Formula	Case	Theory	Remark	E$_{product}$,min − E$_{reactants}$ for the same dissociation, product bonding not necessarily as written [eV]
pristine GaAs(110)	etch step *AsH + HF(g) → F (on 1 Ga) + *AsH-H (HF splitting its H-F bond; once the site has reacted with 1 HF), in-plane cell area of 1.35 nm²	RPBE//r²SCAN+rVV10	not checked against measurements; other bonds change too	-0.08